Simulation summary

We ran HSE06+BSE on sodium lithium hafnium fluoride (NaLiHfF6) (P312) and found that its binding energy of the lowest zero-momentum exciton is 3.578 eV, its lowest bright exciton energy is 7.188 eV and its refractive index n at 589 nm with electron-hole interaction is 1.543.

When GeMnSe4 (C2/m) is calculated with PBEsol (remark: doubtful: it includes the strain energy of another functional's geometry), the formation enthalpy is -0.33 eV per atom.

When strontium indium selenide (Sr2In2Se5) (Ima2) is calculated with GW (G₀W₀@r2SCAN), the calculated minimum direct energy gap is 0.975 eV.

When intermetallic Mn3Fe4Co (P2/m) (under an applied pressure of 15 GPa) is calculated with PBEsol, the distance from cobalt to the furthest atom in its first coordination sphere is 2.383 Å and the volumetric change is -5.656 %.

We ran r²SCAN on Sc5In3 (Cmmm) (remark: doubtful: it relaxed to a cell whose proportions differ from the given one's by over 8%) and found that its V/N is 23.1 Å³ per atom.

When ZrAuIn (P42/mmc) is calculated with PET-OMAD-S (machine-learned potential), the V/N is 22.9 Å³ per atom.

We ran rSCAN on C6H8I2N2Ni (P2/c) and found that its electron effective mass is 1.94 m0.

We ran r²SCAN on lead lanthanum niobium oxide (Pb2LaNbO6) (C2/m) and found that its V/N is 15.6 Å³ per atom.

When CrFeIr2 (Pmmm) is calculated with PBEsol+SOC (remark: doubtful), the DOS within ~0.2 eV of EF is 0.983 states/eV per atom, the largest local spin magnetic moment μ_spin is 2.731 Bohr magnetons and the largest orbital moment magnitude on any atom is 0.097 Bohr magnetons.

We ran r2SCAN+rVV10 on Ba4SbTe2Cl (I4/mmm) (remark: doubtful: it includes the strain energy of another functional's geometry) and found that its formation enthalpy is -2.01 eV per atom.

When Ga7AlTe2Se6 (P3m1) (at 2 GPa) is calculated with r2SCAN+D3(BJ), the V/N is 24.5 Å³ per atom.

When intermetallic Co6LiZnGa4 (I4/mmm) (+0.5% (100) biaxial strain) is calculated with LDA, the DOS within ~0.4 eV of EF is 0.964 states/eV per atom.